{"compound": "Sn-on-Zn substitutional defect near the amorphous Al2O3/amorphous InGaZn4O7 heterointerface", "system": "2.7 Å from interface 2 in a-InGaZn4O7, coordinated by 4 O", "method": "HSE", "remark": "one site in one model; shallow levels aren't counted", "preferred charge state for a Fermi level at the valence band top of amorphous InGaZn4O7 [e]": 2, "most stable charge state when E_F lies at the CBM of a-InGaZn4O7 [e]": 0.00}
{"compound": "Zn-on-Hf substitutional defect near the amorphous HfO2/amorphous InGaZn4O7 heterointerface", "system": "1.0 Å from interface 2 in a-HfO2, coordinated by 7 O", "method": "r²SCAN", "remark": "one site in one model; shallow levels aren't counted; includes a wider rearrangement of the stack", "preferred charge state for a Fermi level at the valence band top of amorphous InGaZn4O7 [e]": 1, "most stable charge state when E_F lies at the CBM of a-InGaZn4O7 [e]": -2}